Simulation summary

When Mg_2 cluster on the clean NiSi(010) surface, Pnma setting with b as the shortest lattice parameter (most stable flat-lying geometry) is calculated with r2SCAN+rVV10 (remark: the thin slab distorts; the surface is metastable, as it has a lower form), the shortest intracluster Mg–Mg distance is 3.22 Å, the nearest-neighbour distance to surface Ni is 2.51 Å, the net Bader charge of the cluster is 2.89 e, the μ_spin(cluster), Hirshfeld is 0.0 μ_B and the adhesion energy from a single-point free-cluster reference at the supported geometry (positive if bound) is 5.23 eV.